Calculated properties

With hybrid DFT (HSE06), we obtain for the (100) surface of Ba2ThAg2Se5 (C2/m) (6.3 Å film) an ionization energy of 4.23 eV.
With DFT (r2SCAN), we obtain for a neutral Cu-site vacancy (V_Cu) in AuCu4 (C2/m) (30-atom simulation cell, Au-rich chemical potentials) a defect formation enthalpy ΔHf of 0.85 eV.
With hybrid DFT (HSE06), we obtain for Sr3NbAl2O9 (P-3m1) an elastic stiffness coefficient c33 of 335.2 GPa, an elastic stiffness coefficient c44 of 95.20 GPa and an isotropic Poisson ratio (VRH) of 0.268.
With rev-vdW-DF2, we obtain for As on the Se site (As_Se) (site 3 of 3) in Ta2Se3Te (P-6m2) (substituted fraction x = 1/18) a density of states within about 0.4 eV of the Fermi energy of 0.770 states/eV per atom.
With DFT-PBEsol, we obtain for a (110)-oriented slab of La2Sc (t ≈ 10 Å, outermost La atoms replaced with Ce) a magnetic moment of 0.32 μB per atom.
With PBEsol+DMFT, we obtain for the MnBiO4(010) surface (Cmmm) (6.7 Å slab) a largest long-lived d-shell local moment in the paramagnetic state of 3.005 μ_B and a highest instantaneous on-site magnetic moment of the d electrons of 3.238 μ_B.
Calculations on the Ga4AlN2P3(11-20) surface (R3m) (5.4 Å slab) with r2SCAN+SOC yield an EA of 4.38 eV.
Calculations on the Nb2WRuO8(010) surface (Cmmm) (6.9 Å slab) with DFT-PBEsol yield a density of states within about 0.2 eV of the Fermi energy of 0.484 states/eV per atom.